First-principles data

* polar orthorhombic HfO2 (No. 29), strontium-for-hafnium substitution (Sr(Hf)), lowest-energy configuration for each charge state: DFT (r2SCAN) (remark: not checked against measurements) lowest principal value of the elastic dipole (positive if it expands the crystal) (charge 0) 16.2 eV, middle principal value of the elastic dipole (positive if it expands the crystal) (charge 0) 18.6 eV, highest principal value of the elastic dipole (positive if it expands the crystal) (charge 0) 25.8 eV
* θ-Al2O3, vacancy–vacancy complex (Va(O)–Va(Al)), lowest-energy configuration for each charge state: DD-r2SCAN (remark: the supercell may bias an open shell's anisotropy; not checked against measurements) lowest principal value of the elastic dipole (positive if it expands the crystal) (charge +1, Fermi level at the valence band top) -5.6 eV, middle principal value of the elastic dipole (positive if it expands the crystal) (charge +1, Fermi level at the valence band top) -0.5 eV, highest principal value of the elastic dipole (positive if it expands the crystal) (charge +1, Fermi level at the valence band top) 2.3 eV
* 4H-SiC, fluorine–phosphorus complex (F(i)–P(C)), lowest-energy configuration for each charge state: DD-r2SCAN (remark: not checked against measurements) lowest principal value of the elastic dipole (positive if it expands the crystal) (charge 0) 27.5 eV, middle principal value of the elastic dipole (positive if it expands the crystal) (charge 0) 29.2 eV, highest principal value of the elastic dipole (positive if it expands the crystal) (charge 0) 30.4 eV
* InGaZnO4 (No. 10), lithium–fluorine complex (Li(Zn)–F(O)), chemically ordered cations, lowest-energy relaxed structure in each charge state: DD-r2SCAN (remark: the supercell may bias an open shell's anisotropy; not checked against measurements) lowest principal value of the elastic dipole (positive if it expands the crystal) (charge +2, Fermi level at the valence band top) 1.8 eV, middle principal value of the elastic dipole (positive if it expands the crystal) (charge +2, Fermi level at the valence band top) 5.4 eV, highest principal value of the elastic dipole (positive if it expands the crystal) (charge +2, Fermi level at the valence band top) 11.1 eV
* α-quartz SiO2, phosphorus-for-oxygen substitution (P(O)), lowest-energy configuration for each charge state: hybrid DFT (HSE06) (remark: the spin is unsure; the supercell may bias an open shell's anisotropy; not checked against measurements) lowest principal value of the elastic dipole (positive if it expands the crystal) (charge +1, Fermi level at the valence band top) -1.8 eV, middle principal value of the elastic dipole (positive if it expands the crystal) (charge +1, Fermi level at the valence band top) 2.9 eV, highest principal value of the elastic dipole (positive if it expands the crystal) (charge +1, Fermi level at the valence band top) 11.8 eV
* GaP, vacancy–oxygen complex (Va(Ga)–O(P)), lowest-energy configuration for each charge state: DD-r2SCAN (remark: not checked against measurements) lowest principal value of the elastic dipole (positive if it expands the crystal) (charge 0) -16.9 eV, middle principal value of the elastic dipole (positive if it expands the crystal) (charge 0) -16.9 eV, highest principal value of the elastic dipole (positive if it expands the crystal) (charge 0) -1.0 eV
* Si2N2O (No. 36), hydrogen–boron complex (H(i)–B(Si)), lowest-energy configuration for each charge state: DFT (r2SCAN) (remark: not checked against measurements) lowest principal value of the elastic dipole (positive if it expands the crystal) (charge 0) -7.2 eV, middle principal value of the elastic dipole (positive if it expands the crystal) (charge 0) -4.0 eV, highest principal value of the elastic dipole (positive if it expands the crystal) (charge 0) 5.9 eV
* MgO (Fm-3m), P on O's site, in its lowest form at each charge: DFT (r2SCAN) (remark: the supercell may bias an open shell's anisotropy; not checked against measurements) lowest principal value of the elastic dipole (positive if it expands the crystal) (charge +1, Fermi level at the valence band top) 16.8 eV, middle principal value of the elastic dipole (positive if it expands the crystal) (charge +1, Fermi level at the valence band top) 16.8 eV, highest principal value of the elastic dipole (positive if it expands the crystal) (charge +1, Fermi level at the valence band top) 26.4 eV
* anatase (TiO2), nitrogen–aluminum complex (N(O)–Al(Ti)), lowest-energy configuration for each charge state: DFT (r2SCAN) (remark: the pair may not be bound; not checked against measurements) lowest principal value of the elastic dipole (positive if it expands the crystal) (charge -2, Fermi level at the valence band top) -4.4 eV, middle principal value of the elastic dipole (positive if it expands the crystal) (charge -2, Fermi level at the valence band top) 1.0 eV, highest principal value of the elastic dipole (positive if it expands the crystal) (charge -2, Fermi level at the valence band top) 4.6 eV
* AlN, germanium–boron complex (Ge(Al)–B(Al)), lowest-energy configuration for each charge state: DFT (r2SCAN) (remark: not checked against measurements) lowest principal value of the elastic dipole (positive if it expands the crystal) (charge +1, Fermi level at the valence band top) -16.8 eV, middle principal value of the elastic dipole (positive if it expands the crystal) (charge +1, Fermi level at the valence band top) -15.5 eV, highest principal value of the elastic dipole (positive if it expands the crystal) (charge +1, Fermi level at the valence band top) -5.4 eV
* Si, substitutional manganese impurity (Mn(Si)), lowest-energy configuration for each charge state: hybrid DFT (HSE06) lowest principal value of the elastic dipole (positive if it expands the crystal) (charge -1, Fermi level at the valence band top) -1.1 eV, middle principal value of the elastic dipole (positive if it expands the crystal) (charge -1, Fermi level at the valence band top) 5.9 eV, highest principal value of the elastic dipole (positive if it expands the crystal) (charge -1, Fermi level at the valence band top) 5.9 eV
* c-In2O3, cadmium-for-indium substitution (Cd(In)), lowest-energy configuration for each charge state: hybrid DFT (HSE06) (remark: the supercell may bias an open shell's anisotropy; not checked against measurements) lowest principal value of the elastic dipole (positive if it expands the crystal) (charge 0) 1.3 eV, middle principal value of the elastic dipole (positive if it expands the crystal) (charge 0) 3.2 eV, highest principal value of the elastic dipole (positive if it expands the crystal) (charge 0) 4.2 eV
* monoclinic ZrO2 (P21/c), Pt on Zr's site, in its lowest form at each charge: DD-r2SCAN (remark: not checked against measurements) lowest principal value of the elastic dipole (positive if it expands the crystal) (charge -2, Fermi level at the valence band top) -1.2 eV, middle principal value of the elastic dipole (positive if it expands the crystal) (charge -2, Fermi level at the valence band top) 9.1 eV, highest principal value of the elastic dipole (positive if it expands the crystal) (charge -2, Fermi level at the valence band top) 13.1 eV
* bixbyite Y2O3, interstitial oxygen (O(i)), lowest-energy configuration for each charge state: DFT (r2SCAN) (remark: not checked against measurements) lowest principal value of the elastic dipole (positive if it expands the crystal) (charge -2, Fermi level at the valence band top) 8.1 eV, middle principal value of the elastic dipole (positive if it expands the crystal) (charge -2, Fermi level at the valence band top) 11.1 eV, highest principal value of the elastic dipole (positive if it expands the crystal) (charge -2, Fermi level at the valence band top) 11.1 eV
* β-Ga2O3, palladium-for-gallium substitution (Pd(Ga)), lowest-energy configuration for each charge state: DFT (r2SCAN) (remark: not checked against measurements) lowest principal value of the elastic dipole (positive if it expands the crystal) (charge +1, Fermi level at the valence band top) 0.5 eV, middle principal value of the elastic dipole (positive if it expands the crystal) (charge +1, Fermi level at the valence band top) 2.8 eV, highest principal value of the elastic dipole (positive if it expands the crystal) (charge +1, Fermi level at the valence band top) 3.1 eV
* B20 CoSi, zirconium-for-cobalt substitution (Zr(Co)): DFT (r2SCAN) (remark: not checked against measurements) lowest principal value of the elastic dipole (positive if it expands the crystal) 24.7 eV, middle principal value of the elastic dipole (positive if it expands the crystal) 24.7 eV, highest principal value of the elastic dipole (positive if it expands the crystal) 33.1 eV